tetragonal Ca₂Ag₃Ga₄Al in P-4m2, no. 115, neutral Al_Ca center, supercell size: 30 atoms, reference: pure elements
functional: DFT (r2SCAN)
E_form: 2.78 eV

ordered In₀.₈₇₅Ga₀.₁₂₅Se, neutral Se_In center (site 1 of 3) in a sheet, supercell size: 32 atoms, reference: pure elements
functional: MACE-MPA-0 (machine-learned potential)
E_form: 1.90 eV

CoAl6Si2 in P31m
functional: DFT (PBEsol)
electronic density of states near the Fermi level (within about 0.4 eV): 0.262 states/eV per atom

orthorhombic ordered ScGa₂.₅Al₀.₅ in Pbam, no. 55, neutral Alᵢ center, supercell size: 32 atoms, reference: pure elements
functional: PET-MAD-S 1.6 (machine-learned potential)
E_form: 1.54 eV

WC-type NbN in P-6m2, Co substituting for Nb, 1 in 18
functional: HISS
electronic density of states near the Fermi level (within about 0.4 eV): 0.045 states/eV per atom

monoclinic Hf₂Te₃ (0 1 0) in P2₁/m, no. 11, film thickness 9.7 Å
functional: hybrid DFT (HSE06)
electron work function: 4.33 eV

Ca2Zn7Al in P-4m2, La substituting for Ca, 1 in 8
functional: HISS
electronic density of states near the Fermi level (within about 0.4 eV): 0.357 states/eV per atom

Cd5ZnSeTe5 in Cm, neutral Se interstitial, 36-atom cell
functional: hybrid DFT (HSE06)
theoretical widest DOS gap near the Fermi level EF: 1.623 eV
theoretical gap between the highest occupied and lowest unoccupied levels: 1.623 eV

tetragonal Hf₂Ge in I4/mcm, no. 140, Ni_Ge center, on 1 of 8 sublattice sites
functional: r²SCAN+rVV10
ΔE_sub: 1.72 eV

monoclinic In₂Ga₃N₃As₂ in Cm, no. 8
functional: DFT (PBEsol)
electronic density of states near the Fermi level (within about 0.2 eV): 0.094 states/eV per atom
isotropic shear modulus μ (Hill approximation): 46.02 GPa
E_VRH: 120.5 GPa
Poisson's ratio (Voigt–Reuss–Hill average): 0.309
Vickers hardness (empirical model): 6.949 GPa
polycrystalline longitudinal sound velocity: 5.164 km s⁻¹

tetragonal MgMn₂Rh₃ (1 0 1) in P4/mmm, no. 123, film thickness 11.4 Å
functional: DFT (r2SCAN)
mean NN distance: 2.575 angstrom
geometric slab thickness excluding atomic radii: 10.38 angstrom
shortest interatomic contact: 2.462 angstrom

CsVI3 in P63/mmc, (10-10) surface, 20.7 Å film
functional: mBEEF
remark: not the ground state
IP: 4.21 eV

tetragonal Mn₂FeNi in I-4m2, no. 119
functional: DFT (PBEsol)
remark: doubtful
volume per atom: 10.7 A^3/atom

trigonal VPt₂S₆ in P-3m1, no. 164, Sb_V center, on 1 of 4 sublattice sites
functional: MACE-MPA-0 (machine-learned potential)
remark: doubtful: it includes the strain energy of another functional's geometry
ΔE_sub: 1.58 eV

cubic MgScCu₂ (1 1 0) in Fm-3m, no. 225, film thickness 6.7 Å
functional: DFT (PBEsol)
electron work function: 3.71 eV

BaFeSi3 in I4mm, (100) surface, 12.7 Å film
functional: hybrid DFT (HSE06)
total magnetic moment per atom: 0.46 μB per atom

Pd2NiAu in R-3m
functional: MACE-MPA-0 (machine-learned potential)
stiffness matrix element C44: 39.89 GPa
Poisson's ratio (Voigt–Reuss–Hill average): 0.365
polycrystalline longitudinal sound velocity: 4.099 km s⁻¹
polycrystalline transverse sound velocity: 1.889 km s⁻¹
Debye characteristic temperature from elastic data: 256.0 K

Co2Cu2Al in I4/mmm, (001) surface, 21.3 Å film
functional: hybrid DFT (HSE06)
remark: doubtful
electron work function: 4.34 eV

La3Ga3Al8 in Immm, Si substituting for Ga (10-fold site), 1 in 9
functional: DFT (PBEsol)
lattice parameter a: 4.439 angstrom
cell length b: 10.10 angstrom
lattice parameter c: 12.77 angstrom
average distance from the dopant site to its 10 nearest neighbors: 2.940 angstrom
relative change in mean atomic volume: -0.324 %

hexagonal Ti₃Cu₄Si₂ in P-62m, no. 189, neutral v_Ti center, supercell size: 27 atoms, reference: pure elements
functional: vdW-DF-cx
remark: doubtful: it includes the strain energy of another functional's geometry
E_form: 3.42 eV

AuO in I41/a, S substituting for O, 1 in 16
functional: DD-RSH-CAM
theoretical widest DOS gap near the Fermi level EF: 1.265 eV
theoretical gap between the highest occupied and lowest unoccupied levels: 1.265 eV

tetragonal MoPt₄ in I4/mmm, no. 139
functional: LDA (VWN)
electronic density of states near the Fermi level (within about 0.2 eV): 1.028 states/eV per atom

monoclinic Y₄GaTeSe₂ in P2/m, no. 10, neutral Ga_Te center, periodic cell with 32 atoms
functional: vdW-DF3-opt2
electronic density of states near the Fermi level (within about 0.4 eV): 0.405 states/eV per atom

avogadrite (KBF₄) in Pnma, no. 62, (1 0 0) facet, film thickness 8.6 Å
functional: DFT (r2SCAN)
theoretical energy gap: 8.37 eV